DFT results

glassy InGaZnO4, O atom (bonded to 3 In and 1 Ga; 2.94 Å from the defect) at interstitial H (charge -1; as a hydroxyl; nearest metals In at 2.4 Å, Zn at 2.5 Å, Ga at 2.6 Å, Zn at 2.9 Å and In at 3.0 Å)
functional: DFT (r2SCAN)
remark: not checked against measurements; a learned potential made the glass; the structure isn't a minimum in HSE06; it may ionize in a larger cell; metals trap two of the electrons, and in HSE06 such forms are almost never as stable as charge +1; without the cell's charged background, about 0.2 eV higher per unit of positive charge; with the core hole its sign may differ
initial-state contribution to the O 1s binding energy shift from the average over O atoms in the defect-free film: -0.25 eV
initial-state ΔBE(O 1s) vs. the same atom without the defect: 0.17 eV